Compound; System; Theory; Remark; ⁶⁷Zn C_Q [MHz]
low-density a-InGaZnO4 (ρ = 4.75 g/cm³); "Zn atom (bonded to 3 O; to 4 O without the defect; 2.95 Å from the defect) at an O vacancy holding two H (charge 0; as two H on metals; the missing O was bonded to 1 In and 3 Zn; nearest metals Zn at 1.9 Å, In at 2.0 Å, Zn at 2.1 Å, Zn at 2.9 Å and Zn at 3.1 Å)"; HSE06 on r²SCAN geometries; "such values missed their lab check; a learned potential made the glass"; 47.2
amorphous InZnO_x (In/Zn = 1/2); "Zn atom (bonded to 5 O; 3.16 Å from the defect) at an O vacancy holding two H (charge +2; as one H on metal and a hydroxyl; the missing O was bonded to 2 In and 2 Zn; nearest metals Zn at 1.9 Å, In at 2.0 Å, In at 2.3 Å, Zn at 3.0 Å and Zn at 3.5 Å)"; LAK on r²SCAN geometries; "such values missed their lab check; a learned potential made the glass"; -15.3
amorphous InZnO_x (In/Zn = 1/3); "Zn atom (bonded to 4 O; 2.64 Å from the defect) (the higher in coupling of 2 such) at interstitial H (charge +1; as a hydroxyl; nearest metals Zn at 2.5 Å, Zn at 2.5 Å, Zn at 2.6 Å, Zn at 2.6 Å and Zn at 2.6 Å)"; HSE06 on r²SCAN geometries; "such values missed their lab check; a learned potential made the glass; includes a lasting rearrangement of the glass"; 19.2
amorphous GaZnO_x (Ga/Zn = 1/5); "Zn atom (bonded to 3 O and 1 H; to 4 O without the defect; 1.74 Å from the defect) at an O vacancy holding one H (charge +1; as H on metal; the missing O was bonded to 2 Ga and 1 Zn; nearest metals Ga at 1.7 Å, Zn at 1.8 Å, Ga at 3.0 Å, Zn at 3.5 Å and Zn at 3.5 Å)"; HSE06 on r²SCAN geometries; "such values missed their lab check; a learned potential made the glass; includes a lasting rearrangement of the glass"; 23.4
amorphous In-Ga-Zn oxide (In:Ga:Zn = 1:3:6); Zn atom (bonded to 4 O at 1.90 to 2.10 Å), defect-free, quenched sample 2; r²SCAN with semicore states; "such values missed their lab check; a learned potential made the glass"; 26.3